Simulation summary

Crystal  Space group  System  Functional  Remark  net magnetic moment μ [μB per atom]  experiment
Mn4Fe4Pt  I4/mmm  -  MS-PBEl  -  1.49  -
tetragonal Fe4Pt5Ni  P4/mmm, no. 123  at 6 GPa  optPBE-vdW  -  1.37  -
tetragonal Ti4CoCu  P4/mmm, no. 123  -1% biaxial strain in the (110) plane  r²SCAN  -  0.11  -
tetragonal triiron boride  I-42m, no. 121  -3.6% biaxial strain in the (100) plane, other dimensions held  HSE  -  1.98  -
monoclinic MnGeSe4  C2/m, no. 12  on the lattice of MnGeS4  MS0  -  0.46  -
Sr2CuN2O8  C2/m  -  HLE17  -  0.08  -
trigonal RbFeGaF6  P312, no. 149  +3.6% shear strain between [0001] and [1-100]  PBE0  -  0.44  -
tetragonal MgMnCu4Zn2  P4/mmm, no. 123  +1.5% biaxial strain in the (100) plane  GGA-PBEsol  -  0.00  -
monoclinic Co5NiSi6  C2/m, no. 12  -  GGA-PBEsol  -  0.10  -
Pt2Ni3  Immm  -  BEEF-vdW  doubtful  0.54  -
orthorhombic MgV2O5  Cmcm, no. 63  at 12 GPa  LDA+U  -  0.25  -
hexagonal RhCo7  P-6m2, no. 187  -1.2% biaxial strain in the (11-20) plane  GGA-PBEsol  -  1.49  -
rhombohedral CoPd5  R32, no. 155  -3% biaxial strain in the (0001) plane  GGA-PBEsol  -  0.63  -
MnHgCoF6  P42nm  -  PBE+U  -  0.89  -
UPt5Al2  I4/mmm  -  GGA-PBEsol  -  0.27  -
Mn2PtAl3  Pmmm  spins up-down-up-down  HSE  -  0.00  -
tetragonal Mn3CoSn4  P4/mmm, no. 123  -  GGA-PBEsol  -  1.21  -
tetragonal V2CoNiSi2  P-4m2, no. 115  +1% biaxial strain in the (001) plane, other dimensions held  mBEEF  doubtful  0.17  -
trigonal Cs2NaCrI6  P-3m1, no. 164  -  LDA  -  0.30  -
rhombohedral MnIr2Al4  R-3m, no. 166  -  BEEF-vdW  -  0.45  -
triclinic Co2PtCu4  P1, no. 1  -  r²SCAN  -  0.56  -
hexagonal Pd3Co  P6_3/mmc, no. 194  +1.5% biaxial strain in the (0001) plane  GGA-PBEsol  -  0.78  unstrained Pd3Co (phase not stated): saturation moment per atom 0.85 μB (extrapolated to 0 K and infinite field, magnetic induction)
MnF3  Pm-3m  spins ferromagnetic  GGA-PBEsol  -  1.00  -
monoclinic Co3GaAl2In  C2/m, no. 12  -  r²SCAN  -  0.17  -
trigonal LiMnIrO6  P-31c, no. 163  -  GGA-PBEsol  doubtful  0.11  -
monoclinic Eu2Pd2Ag  C2/c, no. 15  -  GGA-PBEsol  -  2.80  -
tetragonal Ti8CoPd3  P4/mmm, no. 123  +3% biaxial strain in the (110) plane, other dimensions held  r²SCAN  -  0.06  -
orthorhombic Ru5Al3  Cmmm, no. 65  -  r²SCAN  not the ground state  0.28  -
trigonal Pb3FeNb2O9  P-3m1, no. 164  -  AM05  -  0.27  -
cubic CoPtAs  F-43m, no. 216  -  WC  -  0.00  -
ZrCo5  F-43m  -  WC  -  1.09  -
orthorhombic W2TiVO8  Cmmm, no. 65  -  GGA-PBEsol  not the ground state  0.18  -